DFT results

At the HSE06 level, diffusion of interstitial silver in argutite (GeO₂) (path: the lowest for long-range travel along one line, charge +1) (remark: a rival form or path lies close; not checked against measurements) shows an activation volume for migration (positive when the barrier increases with pressure) of 1.3 Å^3, a strain derivative of the migration barrier for biaxial strain in the (001) plane (tensile positive) of -36 meV/%, a (∂Em/∂ε)_min over orientations, uniaxial stress along [100], tension positive of -56 meV/% and a highest change in migration barrier per unit tensile strain over all orientations, uniaxial stress along [100] of 36 meV/%.